Computed values

compound  symmetry  case  functional  remark  result
cubic Hf3Si(111) slab  #221  9.7 Å film  PET-OMAD-S (machine-learned potential)  -  surface energy σ 1.72 J/m²
Ti5Ru7  P-3m1  -  MS0  -  near-Fermi-level density of states (DOS, window half-width ≈ 0.4 eV) 1.026 states/eV per atom
hexagonal Nb3Se4  #176  -  PBEsol  -  near-Fermi-level density of states (DOS, window half-width ≈ 0.4 eV) 0.409 states/eV per atom
monoclinic Gd2ZnO4  #12  Li(Zn) center, 1 in 4  PBEsol  -  lattice parameter a 13.36 Å; lattice constant b 3.595 Å; c-axis lattice parameter 9.737 Å; average distance from the dopant site to its 2 nearest neighbors 1.874 Å; ΔV/V (per-atom volumes) -0.803 %
tetragonal Ag2PO4  #139  neutral V(Ag) center, 28-atom cell, from the pure elements  PBEsol  -  ΔE_f 0.54 eV
C54 RuAl2  -  Ga(Al) center, 1 in 32  r2SCAN  -  computed highest occupied to lowest unoccupied eigenvalue gap 0.170 eV
BaMgAuZn  R3m  (11-20) surface, 7.0 Å film  HSE12s+SOC  doubtful  near-Fermi-level density of states (DOS, window half-width ≈ 0.2 eV) 0.526 states/eV per atom
cubic PdCu3N  #221  S(N) center, 1 in 8  r2SCAN  -  substitution energy 1.15 eV
trigonal PtB(11-20) slab  #164  4.6 Å film  HSE06  doubtful: it includes the strain energy of another functional's geometry  surface energy σ 1.96 J/m²
NiRe2O8  P-3m1  W substituting for Re, 1 in 6  DD-RSH-CAM  -  computed width of the largest electronic gap close to E_F 3.770 eV; computed highest occupied to lowest unoccupied eigenvalue gap 2.746 eV; total magnetic moment per cell 7 μ_B; largest on-site spin moment 1.860 μ_B
CdNiF4  -  slab cut parallel to the (010) plane, about 10 Å thick ({110} on the underlying tetragonal axes), with Br for the outermost F  HSE06  -  ionisation energy 6.19 eV
rhombohedral Hf2Te3  #148  -  HSEsol  -  near-Fermi-level density of states (DOS, window half-width ≈ 0.4 eV) 0.363 states/eV per atom